crystal; symmetry; case; method; remark; ΔE_f [eV per atom]
AlCTaTi; R3m; -; DFT-PBE; -; -0.62
Co2Fe5NiPt2; P2/m; -; DFT-PBEsol; doubtful; -0.06
ordered Cd0.75Zn0.25Te; P-43m; -; PET-OMAD-S (machine-learned potential); -; -0.38
Hf6O; P-31c; -; DFT-PBEsol; -; -0.83
Ag10PS8Sb; Cm; -; DFT (LDA); doubtful: it includes the strain energy of another functional's geometry; -0.12
C3Pb3Si2; P3m1; -; PET-MAD-S 1.6 (machine-learned potential); doubtful: it includes the strain energy of another functional's geometry; 0.56
ordered Cs0.5Li0.5Cl; P4/nmm; -; DFT-PBEsol; -; -1.95
ordered Zr0.5Ti0.5Te0.75Se1.25; -; atomically thin sheet; DFT-r2SCAN; doubtful: it includes the strain energy of another functional's geometry; -1.20